With r2SCAN meta-GGA, we obtain for Os₂VGa (#225) a volume per atom of 14 Å³ per atom. Calculations on SrRhCdH (#187) with a learned potential, which relaxed it where DFT didn't yield a volume V from ML-potential-only geometry optimization of 18.11 Å³ per atom, a formation energy after relaxation with a machine-learned potential only of -0.332 eV per atom and a distance to the convex hull for the structure optimised solely with a machine-learnt potential of 95 meV/atom.